Computed values

With r²SCAN+rVV10, we obtain for Hg3BeS4 in I-42m an energy of formation of -0.4 eV per atom.

Calculations on ScAlN2 in Pmc21 with DFT-HSE06 yield an energy of formation of -1.6 eV per atom.

Calculations on NaCuO in I4/mmm with r²SCAN+U yield an energy of formation of -1.2 eV per atom.

With DFT-r2SCAN, we obtain for PdBe2 in Fddd an energy of formation of -0.4 eV per atom.

With DFT-r2SCAN, we obtain for Sc3AsTe2 in C2/c an energy of formation of -1.4 eV per atom.

Calculations on Mn3Cr3O8 in C2/m with r²SCAN+U yield an energy of formation of -2.3 eV per atom.

With HSEsol, we obtain for ordered Mg0.8Cd0.2Te in I-4 an energy of formation of -0.9 eV per atom.

With r²SCAN+U, we obtain for EuCu3O4 in Pm-3n an energy of formation of -1.5 eV per atom.

Calculations on Tm2CdIn5 in P4/mmm with DFT-r2SCAN yield an energy of formation of -0.5 eV per atom.

With r²SCAN+U, we obtain for Ca3MgSi2O8 in Pmc21 an energy of formation of -3.3 eV per atom. Experiment gives Ca3MgSi2O8 (merwinite, P21/c) a formation enthalpy of -4537 kJ/mol (298 K).

With r²SCAN+rVV10, we obtain for Cu2ZnGeTe3Se in Cm an energy of formation of -0.2 eV per atom.

With DFT-r2SCAN, we obtain for Cu2ZrSe2S in C2/m an energy of formation of -0.9 eV per atom.

Calculations on Lu2CI2 in R-3m with r²SCAN+D4 yield an energy of formation of -1.2 eV per atom.

Calculations on ScPt5Al2 in I4/mmm with DFT-r2SCAN yield an energy of formation of -1.1 eV per atom.

Calculations on pyrochlore La2Hf2O7 in Fd-3m with r²SCAN0 yield an energy of formation of -3.9 eV per atom.

With DFT-r2SCAN, we obtain for Sc3Mg2Tc in P-3m1 an energy of formation of -0.1 eV per atom.

With DFT-r2SCAN, we obtain for LaScNi2Si2 in P-3m1 an energy of formation of -0.8 eV per atom.

Calculations on Li2ZnGeTe4 in I-4 with HSE06+D3 yield an energy of formation of -0.6 eV per atom.

With DFT-r2SCAN, we obtain for Zr2TiC3 in Immm an energy of formation of -0.9 eV per atom.

Calculations on KAsO3 in P-1 with DFT-r2SCAN yield an energy of formation of -1.7 eV per atom.

With DFT-r2SCAN, we obtain for YScSe3 in Cmcm an energy of formation of -2.1 eV per atom.

With r²SCAN+rVV10, we obtain for antifluorite Mg2Ge in Fm-3m an energy of formation of -0.3 eV per atom. In experiments on Mg2Ge (Fm-3m), the formation enthalpy is -27.53 kcal/mol (298 K).

With DFT-HSE06, we obtain for KYTe2 in R-3m an energy of formation of -1.6 eV per atom.

Calculations on Ba2CuS2Br2 in I4/mmm with rev-vdW-DF2 yield an energy of formation of -1.7 eV per atom.